CdSn5O6 (Pmm2) was studied in PBE+D3(BJ), where its volume per atom equals 17.1 Å^3/atom.
Within GGA-PBE, La2Ag3Pd3Al4 (Amm2, no. 38) ((100) in-plane biaxial strain of -0.8%) is found to have a volume per atom of 19.4 Å^3/atom.